Simulation summary

According to HSE06, intermetallic Nb2Cu (I4/mcm, No. 140) (remark: doubtful: it includes the strain energy of another functional's geometry) has a formation energy of 0.16 eV per atom.